1. TiBi (No. 129), 2D sheet, 2-layer slab: r2SCAN+D3(BJ) D(E) averaged from about 0.2 eV below to about 0.2 eV above EF 0.686 states/eV per atom
2. In₅SbTe₉ (No. 157): rev-vdW-DF2 ΔEf -0.22 eV/atom
3. Sr₂Pd (No. 139): r²SCAN D(E) averaged from about 0.4 eV below to about 0.4 eV above EF 0.587 states/eV per atom
4. Zr₄Nb₂C₃N₃ (No. 12), point defect Bi(Zr), sublattice concentration 1/12: r²SCAN D(E) averaged from about 0.4 eV below to about 0.4 eV above EF 0.265 states/eV per atom